Simulation summary

Within HSE06@PBE, a free-standing 2D crystal of tungsten(VI) dioxydibromide (No. 51) (1-layer-thick film) is found to have an ionization potential of 7.53 eV.
Within PBEsol, the (1 0 0) surface of MoW2Si6 (No. 12) (thickness t = 17.6 Å) is found to have a surface energy γ of 2.74 J m-2.
Within rev-vdW-DF2, a neutral W-on-Mo antisite defect in MoWO6 (No. 6) (32-atom supercell, elemental reference states) is found to have an E_form of -0.50 eV.
Within r2SCAN, the (1 1 0) surface of L10 GaMn (thickness t = 5.8 Å) is found to have a density of electronic states g(E) within roughly 0.2 eV on either side of the Fermi level of 0.571 states/eV per atom, a spin polarisation of the electronic states near the Fermi level of -45.85 % and a maximum local spin moment of 3.794 Bohr magnetons.
A film, in (100) orientation, of MoWSi4 (~9 Å thick ({110} of the parent tetragonal lattice)) was studied in vdW-DF-cx, where its density of electronic states g(E) within roughly 0.2 eV on either side of the Fermi level equals 0.479 states/eV per atom.
WReSe4 (Cm) was studied in PBE+D3(BJ), where its mean interlayer spacing ⟨d⟩ equals 6.426 angstrom.
The (11-20) surface of CrCsS2 (No. 166) (thickness t = 5.5 Å) was studied in r2SCAN, where its maximum local spin moment equals 2.944 Bohr magnetons.
Within r2SCAN, a neutral vacancy on the Ga sublattice (site 6 of 6) in Ga6N5P (No. 156) (36-atom supercell, elemental reference states) is found to have an E_form of 5.03 eV.
A Mo-on-Nb substitution in potassium hexafluoroniobate(V) (No. 132) (sublattice concentration 1/4) was studied in r2SCAN, where its calculated largest spacing between adjacent energy levels near the Fermi level equals 3.708 eV and its calculated energy gap between occupied and unoccupied states equals 0.745 eV.
An As-on-Se substitution in BiSbSeTe2 (No. 160) (sublattice concentration 1/7) was studied in PBE+D3(BJ), where its energy of substitution equals 1.21 eV.
The (0 1 0) surface of Ge2SiN4 (No. 11) (thickness t = 7.6 Å) was studied in PBEsol, where its ⟨dNN⟩ equals 1.742 angstrom, its slab thickness between the outermost nuclei equals 6.667 angstrom and its shortest nearest-neighbor distance equals 1.622 angstrom.
A neutral Hf vacancy in HfZrSe4 (P-3m1) (24-atom cell) was studied in LDA (remark: doubtful), where its net μ_spin per cell equals 0.002 Bohr magnetons and its maximum local spin moment equals 0.000 Bohr magnetons.